Simulation summary

## tetragonal Ca₂CoIr₃Ge₄ in P-4m2
r²SCAN results
total magnetic moment per atom: 0.00 μB/atom

## V4GaSnC2 in P-6m2
r²SCAN results
total magnetic moment per atom: 0.00 μB/atom

## trigonal Rb₃Ag₂F₉ in P-3m1
r²SCAN results
total magnetic moment per atom: 0.00 μB/atom

## trigonal NiPd₇Pt₄ in P-3m1
r²SCAN results
total magnetic moment per atom: 0.08 μB/atom